Simulation summary

CaMoMnP2 (space group #119), in the CaCrMnP2 lattice
functional: MS-PBEl
magnetic moment: 0.6 μB per atom

Ni2Co3RuSi4 (space group #12)
functional: r2SCAN
formation energy: -0.4 eV per atom

Sr4CaZn (space group #123), biaxial ε∥ = -1.2%, (001) plane
functional: r2SCAN+SOC
density of states N(E) averaged over approximately EF ± 0.2 eV: 1.153 states/eV per atom
strain energy: 1.094 meV/atom
mean in-plane stress (negative in compression): -0.356 GPa

Ca6Tl2O (space group Fm-3m)
functional: PBEsol
density of states N(E) averaged over approximately EF ± 0.2 eV: 1.065 states/eV per atom
elastic modulus C11: 30.67 GPa
elastic modulus C12: 39.57 GPa
elastic modulus C44: 33.12 GPa